DFT (PBE) predicts that the (100) surface of β-Ga2O3 (C2/m) (6.0 Å film) has an ionisation energy of 7.05 eV.
rVV10 predicts that an isolated sheet of BN (P-6m2) (4-layer-thick film) (remark: doubtful) has an ionisation energy of 5.91 eV.
HSE06 hybrid DFT gives the (001) surface of rock-salt ScN (Fm-3m) (6.8 Å film) an ionisation energy of 4.06 eV.
r2SCAN meta-GGA gives the (1 1 1) surface plane of diamond (C) (d_slab = 4.1 Å, hydrogen termination) an ionisation energy of 4.14 eV.
DFT (PBE) gives the (11-20) surface plane of potassium yttrium sulfide (KYS2) (R-3m) (slab thickness = 6.1 Å) an ionisation energy of 4.27 eV.
HSE06@PBE gives the (0 0 1) surface plane of low cristobalite (SiO2) (slab thickness = 8.6 Å) an ionisation energy of 9.27 eV. Experiment gives SiO2 (amorphous) an ionisation energy of 9.4 eV.
DFT (PBEsol) predicts that the (11-20) surface plane of cadmium zinc sulfide (Cd2Zn3S5) (R3m) (slab thickness = 7.8 Å) has an ionisation energy of 6.13 eV.
TPSS predicts that an isolated sheet of Si3H (chlorine replacing the outermost hydrogen) has an ionisation energy of 5.56 eV.
DFT (PBEsol) gives t-HfO2(1 0 0) surface (slab thickness = 8.9 Å) an ionisation energy of 5.11 eV.
rev-vdW-DF2 gives an isolated sheet of Ge2BiSb3Te8 (Pm) (number of layers: 1) (remark: doubtful) an ionisation energy of 4.74 eV.
r2SCAN meta-GGA predicts that an isolated sheet of W2SeTe3 (Pm) (number of layers: 1) (remark: doubtful) has an ionisation energy of 4.61 eV.
DFT (PBEsol) gives CuPt-ordered GaAlAs2(11-20) surface (slab thickness = 12.0 Å) an ionisation energy of 5.15 eV.
DFT-LDA gives an isolated sheet of PbGeS3 (P21/c) (2-layer-thick film) an ionisation energy of 6.10 eV.
PBE+D3(BJ) gives the (1 0 0) surface plane of gallium aluminum antimonide (Ga3Al2Sb5) (I-4m2) (slab thickness = 4.4 Å) an ionisation energy of 4.81 eV.
DFT (PBEsol) predicts that rock-salt RbH(1 1 0) surface (slab thickness = 12.6 Å) has an ionisation energy of 3.15 eV.
DFT (PBEsol) predicts that a neutral Te_Hf center in a sheet of Hf2ZrS4Te2 (36-atom host supercell) has an ionisation energy of 5.51 eV.
r2SCAN+rVV10 gives Al2CO(11-20) surface (P-6m2) (slab thickness = 6.9 Å) an ionisation energy of 5.41 eV.
DFT (PBE) predicts that an isolated sheet of Sc4SeTeS4 (remark: doubtful) has an ionisation energy of 5.57 eV.
DFT (PBE) gives an isolated sheet of W2SSe3 (P2/m) (2-layer-thick film) an ionisation energy of 5.12 eV.
DFT-LDA predicts that Si2P2O(0 1 0) surface (Cmc21) (slab thickness = 6.4 Å) has an ionisation energy of 5.43 eV.
HSE06@PBE predicts that a (100)-oriented film of mercury zinc fluoride (HgZnF4) (~10 Å thick ({110} of the parent tetragonal lattice), outermost F replaced by Cl) has an ionisation energy of 7.93 eV.
LAK gives the (10-10) surface of Sn3SSe2 (P-3m1) (3.6 Å film) an ionisation energy of 4.37 eV.
DFT (PBEsol) gives an isolated sheet of InGa2Se2S an ionisation energy of 5.93 eV.
WC gives the (11-20) surface of MgCd4Se3Te2 (R3m) (4.4 Å film) an ionisation energy of 5.75 eV.